Crystal & Symmetry & System & Method & Remark & Result \\
\hline
SiH3 adsorbed on Mo(321) with an Cl precoverage of 7.2 nm⁻² & - & A = 1.11 nm² & RPBE//rev-vdW-DF2 & the same calculation in rev-vdW-DF2 missed its lab check on clean surfaces & formation energy (against SiH4(g) and H2(g)) -0.95 eV; change in adsorption energy from the clean surface (positive if weaker) 0.94 eV \\
gas-phase ligand exchange between Hf(CH3)2I2 and Al(CH3)3 to form Hf(CH3)3I and Al(CH3)2I & - & - & collision-limit rate theory on r2SCAN-D4//ωB97X-D3(BJ) & not checked against measurements; no saddle was found, and the real rate may be far lower & log10 of an upper bound on the rate constant in cm³ molecule⁻¹ s⁻¹ (100 °C, high-pressure limit) -12.9; log10 of an upper bound on the rate constant in cm³ molecule⁻¹ s⁻¹ (200 °C, high-pressure limit) -12.0; log10 of an upper bound on the rate constant in cm³ molecule⁻¹ s⁻¹ (300 °C, high-pressure limit) -11.4; log10 of an upper bound on the rate constant in cm³ molecule⁻¹ s⁻¹ (400 °C, high-pressure limit) -11.0 \\
ferroelectric Pca2_1 HfO2(001) film sandwiched between Ti-terminated TiN(111) electrodes under short-circuit conditions & - & 8 cation planes thick, rock-salt TiN strained to fit the film, abrupt single-domain model, polarization counted from cubic fluorite, with 1/2 F added for each outermost cation at its top interface, polarized toward the top interface, planes counted from the interface that the polarization points away from & r2SCAN+rVV10 & not checked against measurements & density of states at the Fermi level in cation plane 7 0.015 per eV per cation; density of states at the Fermi level in cation plane 8 0.19 per eV per cation \\
reaction SiH2I2* → SiH2I* + I* on Si-terminated NbSi2(10-12) precovered with 5.2 I per nm² & - & A = 1.53 nm² & harmonic transition-state theory on rev-vdW-DF2 & this method missed its lab check on clean surfaces' barriers; a lower path, on which other bonds change too, may exist & log10 of the reaction probability per collision from the gas (300 °C, if the layer doesn't block it) -8.5 \\
dimerized Si(100)-(2×1) with one terminal Si-H bond per dimer atom & - & etch step Br2(g) → Br (held as an anion, near the surface but with no covalent bond to it) + Br (on a further Si and its neighbour Si), with the surface's Si-Si parted (the first reaction of Br2 near the Si-Si dimer bond of (*Si)2(*SiH)SiBr), in-plane cell area of 1.18 nm² & r2SCAN+rVV10 & its k-points omit Γ, so the gap may be too wide & calculated gap of the thin slab with its surface states (before the step) 1.67 eV; calculated gap of the thin slab with its surface states (at the transition state) 1.36 eV; calculated gap of the thin slab with its surface states (with the products adsorbed) 1.22 eV \\
RuAl & Pm-3m, cubic & V_Ru–Br complex, Br coordination: 8 Al + 6 Ru & r2SCAN & rough, from a coarse k-mesh & relaxation volume 9.6 Å³ \\
hydroxylated monoclinic ZrO2(-111), with 4.5 bridging OH per nm² & - & C atom (bonded to 2 H, O and C; one of 4 alike) of intact adsorbed Si(OEt)4, coverage 0.75 per nm² & r2SCAN ΔSCF on r2SCAN+rVV10 geometries & its lab check passed, but had no case like this; a bond of the surface opens & core-level C 1s binding energy (from the vacuum level of the adsorbate-free surface, calibrated to one measured line) 291.42 eV \\
α-Ga2O3 (R-3c) with Hf on 1.56% of the Ga sites (6.5×10²⁰ cm⁻³) & - & periodic array of neutral dopants, at the undoped r2SCAN lattice, no spin-orbit coupling & TASK on r2SCAN geometries & not checked against measurements & number of free electrons per dopant 1 \\
crystalline AlAs (F-43m) containing 6.25 C_Al impurities per hundred Al sites (1.4×10²¹ cm⁻³) & - & neutral dopants in a periodic supercell, undoped r2SCAN lattice parameters, without SOC & r2SCAN & not checked against measurements & shift of the valence band edge on doping (aligned at the host's cores) 0.044 eV; spectral weight kept by the valence band edge 95 %; share of the valence band edge on C 1.1 %; spin splitting of the valence band edge (minority minus majority) 0.021 eV; shift of the conduction band edge on doping (aligned at the host's cores) -0.029 eV; spectral weight kept by the conduction band edge 92 % \\
m-Hf0.5Zr0.5O2 (010) slab in vacuum (P21/c, 6 cation layers) & - & alternate-plane Hf/Zr ordering, N-for-O substitution at 1 × (2 for 3) per 27 Å² of each face & r2SCAN on r2SCAN+rVV10 geometries & not checked against measurements & magnitude of the difference between its faces' vacuum levels 0.09 eV \\
amorphous In-Ga-Zn oxide (In:Ga:Zn = 5:1:6) & - & Zn atom (bonded to 5 O; 3.24 Å from the defect) at interstitial H (charge -1; as H on metal; nearest metals In at 1.8 Å, Ga at 2.2 Å, Zn at 2.6 Å, Zn at 2.7 Å and Ga at 2.9 Å) & HSE06 on r2SCAN geometries & such values missed their lab check; a learned potential made the glass; usually not the lowest form at this charge & quadrupole coupling C_Q of ⁶⁷Zn 13.4 MHz \\
zinc-blende ZnTe & - & Zn-site In (In_Zn), defect charge +1, conc. 1E20 cm-3, temp. 300 K, relaxation-time approx., w/o free-carrier scattering & PBEsol (partly with r2SCAN force constants) + T-matrix and Boltzmann transport & the same calculation in r2SCAN missed its lab check on dopants that give free carriers; the defect's scattering is probably a little low; the change in the bonds probably reaches beyond the atoms calculated & phonon frequency (below which 50% of the heat is carried) 0.90 THz; phonon mean free path (below which 50% of the heat is carried) 540 nm \\